First-principles data

compound	space group	case	theory	remark	top zone-centre optical mode [1/cm]
SrCo2	No. 227	-	DFT (LDA)	without LO-TO splitting	180
cubic LaAlO3	Pm-3m	+1% biaxial strain in the (001) plane	optB86b-vdW	without LO-TO splitting	692